First-principles data

## monoclinic ZrO2 [P21/c], Al on Zr's site next to a vacancy of O, charge +2, spin 1/2, on the O site with 3 Zr at a mean 2.09 Å, about C1 symmetry, nucleus: Zr with 6 O at 2.02 to 2.22 Å, 2.15 Å from the atom with the most spin
HSE06 results
CQ(⁹¹Zr): -68.0 MHz
EFG asymmetry parameter η: 0.32
∫(ρ↑ − ρ↓) dV over the atom's Voronoi cell: -0.015 electrons
s-orbital spin population in the atom's PAW sphere: -0.003 electrons
p-projected spin magnetization within the atom's PAW sphere: -0.001 electrons
integrated d spin density inside the atomic PAW sphere: -0.011 electrons